MoRu$_2$Ni$_2$ (I4mm, #107) / HSE06 / bulk modulus B 281 GPa